Calculated properties

LiMnCr3S6 (space group C2) | r²SCAN | formation enthalpy -1.14 eV/atom